Simulation summary

Mg4CdZnS6 in P2/m, Al substituting for Cd, 1 in 4; r2SCAN meta-GGA; lattice constant a 6.399 Å; lattice constant b 3.684 Å; lattice constant c 9.028 Å; mean distance from the doped site to its 6 nearest neighbours 2.482 Å; change in volume per atom -0.804 %
Hf<sub>7</sub>ZrC<sub>3</sub>N<sub>5</sub> in P3m1; r2SCAN meta-GGA; lattice constant a 3.182 Å; lattice constant c 21.96 Å